compound, symmetry, system, theory, remark, result
ferroelectric orthorhombic HfO₂, -, "Zr_Hf–Ta_Hf pair, charge 0, spin 1/2, about C1 symmetry, nucleus: Hf with 7 O at 2.04 to 2.26 Å, 3.38 Å from the atom with the most spin", DD-PBE0 on HSE06 geometries, hardly checked against measurements for such a metal; the electron may be partly the host's own; the isotropic part lacks core polarization, isotropic component of the ¹⁷⁷Hf hyperfine tensor 13.2 MHz; ¹⁷⁷Hf anisotropic hyperfine parameter b (A∥ = a + 2b) -0.39 MHz
unsupported ML h-BN, -, "recoil ejection of B from the surface, 20.46 eV recoil of the topmost B atom (3 B-N bonds to the surface) at 50° to the outward normal, random open azimuth, 4.06 nm² supercell, 0 K, one trajectory", r2SCAN molecular dynamics, -, PE gain (t = 82.53 fs) 17.70 eV
As₂GaIn, -, "PKA on the In sublattice, CuAu-ordered ZB, knock-on atom with 4 As neighbours, 144-atom box at 0 K, near-[001] recoil (≈3° off), 50° off the nearest bond, undeflected path passing 2.0 Å from the As atom 1.7 Å ahead, single 18.8 eV recoil run", r2SCAN molecular dynamics, -, residual As vacancy count 0.00; residual Ga vacancy count 0.00; residual In vacancy count 1; final N_int + N_off-site + N_antisite 1; number of same-species replacements 1; distance between the initial and final positions of the primary knock-on atom (PKA) 5.7 Å
"Au single adatom on one-layer WSe₂, 3% biaxial stretch", -, -, HSE06//r2SCAN+rVV10, the same calculation in r2SCAN+rVV10 missed its lab check on barriers, minimum activation energy for surface diffusion by hopping 0.007 eV
CN₄Si₂, Aea2, "Ag_Si center, atoms exchanged with reservoirs of the pure elements", r2SCAN with HSE06 band edges, not converged with the cell's size; not checked against measurements, defect formation enthalpy with the Fermi energy at midgap 7.66 eV; equilibrium charge state for a mid-gap Fermi level -2 e
wurtzite GaN, -, "Mn_Ga–Ca_Ga pair, charge 0, spin 3/2, about Cs symmetry, nucleus: Ga with 4 N at 1.92 to 1.97 Å, 3.23 Å from the atom with the most spin, mean of 2 alike", DFT-HSE06, the isotropic part lacks core polarization, gallium-69 hyperfine parameter along the principal axis of weakest coupling 27.3 MHz; ⁶⁹Ga principal hyperfine coupling constant (second largest in magnitude) 27.6 MHz; gallium-69 hyperfine parameter along the principal axis of strongest coupling 33.1 MHz
Al vacancy near the interface of a SiO₂ layer on the polar faces of Al₀.₂₅Ga₀.₇₅N, -, "1.4 Å into the Al₀.₂₅Ga₀.₇₅N from interface 2 (N-face (0001̄) Al₀.₂₅Ga₀.₇₅N against SiO₂), site bonded to 4 N", DFT-HSE06, one site in one model, "net spin moment of the cell at charge +2 1 μB; minimum N–N distance across the vacancy (q = +2) 1.17 Å; maximum on-site spin moment from Hirshfeld partitioning, on N, charge state +2 0.52 μB"
clean (111) surface of germanium in its 2×2 adatom reconstruction, -, "reaction H2S(g) → SH* + H* (dissociative adsorption; SH goes to the Ge adatom and H to the Ge rest atom) at an adatom and the nearest rest atom (bare Ge and bare Ge), surface supercell of 1.66 nm²", RPBE//r2SCAN+rVV10, not checked against measurements, adsorption energy before reaction (negative if bound) 0.09 eV; energy of the product relative to the separated reactants -0.66 eV
"β-Si₃N₄(101̄0) (NH₂: 4.5 nm⁻², NH: 4.5 nm⁻²)", -, "band of the rock of CH3 bonded to Si (the highest in wavenumber of 3 such; 3 modes per cell) at the reacting site after the step N-H* + SiMe3(NMe2) → N-SiMe3* + HNMe2, simulation cell of 1.3 nm²", DFT-PBEsol, "not checked against measurements; the product may have lower forms; rough, from few k-points", IR intensity per cell summed over both in-plane directions 250 km/mol
W in place of Si at the coincidence-lattice heterointerface of C54 TiSi₂(001) and body-centred cubic Ta(110), -, "solute coverage of one atom per 1.18 nm², 6 surface cells matched to 15, twisted by 10.7°, Ta under 1.6% and 0.2% strain, shortest axis taken as a and longest as c", RPBE, "not checked against measurements; an idealized interface, with no sites tried inside the Ta", energy of the solute at its most stable segregation site minus that on a substitutional site in bulk TiSi₂ -2.02 eV
"hydroxylated α-cristobalite SiO₂(101) (single silanols, 4.9 OH/nm²)", -, "band of the O-H stretch of weakly hydrogen-bonded OH bonded to Si (the lower in wavenumber of 2 such; 2 modes per cell) at the reacting site before the step O-H* + SiMe3(NC4H8) → O-SiMe2(NC4H8)* + CH4, simulation cell of 1.6 nm²", rev-vdW-DF2, -, average length of the stretching bonds 0.981 Å
bimolecular gas-phase exchange Rh(CH₂CHCH₂)(CO)₂ + GeH₄ → RhH(CO)₂ + GeH₃CH₂CHCH₂, -, -, r2SCAN-D4//ωB97X-D3(BJ), not checked against measurements, "TS enthalpy at 298 K relative to separated reactants (singlet pathway, step 2 of 2) 55.3 kJ mol⁻¹"
"dissociation of adsorbed cyclo[CH(SiH₃)CHCHCHCH] into adsorbed Cp and adsorbed SiH₃ on Ni/Si-terminated NiSi(010), with axes b < a < c", -, -, r2SCAN+rVV10//rev-vdW-DF2, the same calculation in rev-vdW-DF2 missed its lab check, "transition-state energy relative to the adsorbed reactant 1.47 eV; apparent activation barrier, referenced to the gas-phase reactant -1.72 eV"
"fluorinated anatase TiO2(101), with 5.2 terminal F and 5.2 bridging F per nm², after replacing 1.7 O per nm² by 2 F each", -, "reaction O(surface) + F2(g) → 2 F(surface) + 1/2 O2(g), 1.16 nm² cell", HSE06//r2SCAN+rVV10, "not checked against measurements; a rebuilt layer, which a real surface needn't reach", "avg. reaction energy, zero to current coverage -3.83 eV"
three-pulse Ni(iPr-dad)2 then O₃ then H₂ thermal ALD route to Ni on Ni(111), -, "doses: 10 Pa for 2 s then 100 Pa for 10 s then 100 Pa for 10 s, with 5 s purges, iPr-dad: 1,4-diisopropyl-1,4-diazabutadiene", a mean-field microkinetic model on r2SCAN+rVV10//rev-vdW-DF2 (worse than guessing on published processes), "this model missed its lab check; the model has no sink for the precursor's carbon, so any that stays limits growth", onset temperature of the ALD window in a scan from 50 to 400 °C 225 °C
baddeleyite (O₂Zr), -, "Vac_O–Ga_Zr pair, charge 0, spin 1/2, on the O site with 3 Zr at a mean 2.09 Å, about C1 symmetry, nucleus: Zr with 7 O at 2.06 to 2.29 Å, 3.4 Å from the atom with the most spin", DD-PBE0 on HSE06 geometries, this charge is never the stable one, net spin within the atom's Voronoi cell 0.007 electrons